Calculated properties

Crystal, Space group, Method, Remark, Bulk-to-shear modulus ratio, Longitudinal sound velocity [km/s], S-wave velocity V_S [km/s], Average sound velocity [km/s], Debye characteristic temperature [K], Minimum lattice thermal conductivity κ_min [W/m·K]
kröhnkite-type Na2Fe(SO4)2·2H2O, -, r²SCAN+U, -, 2.11, 5.17, 2.79, 3.11, 428, 1.3
LaNi4Al8, I4/mmm, r²SCAN, "metallic, and in good metals electrons carry most of the heat", 1.45, 6.92, 4.14, 4.58, 558, 1.4
LaRhPN, P4/nmm, r²SCAN, "metallic, and in good metals electrons carry most of the heat", 1.95, 6.11, 3.37, 3.76, 446, 1.1
Sc5HfAg4, P4/mmm, r²SCAN, "metallic, and in good metals electrons carry most of the heat", 2.25, 4.51, 2.38, 2.66, 289, 0.69
LaMgAu2Al2, P-3m1, r²SCAN, "metallic, and in good metals electrons carry most of the heat", 2.11, 4.25, 2.29, 2.55, 276, 0.65
Sr2Pt4Si3Sb, P-4m2, r²SCAN, "metallic, and in good metals electrons carry most of the heat", 3.27, 4.15, 1.93, 2.18, 240, 0.61
Sr2NF, Fd-3m, r²SCAN, -, 1.59, 4.99, 2.92, 3.24, 362, 0.85
CaLa4Cu6S10, P-1, r²SCAN, -, 1.95, 4.99, 2.75, 3.07, 337, 0.80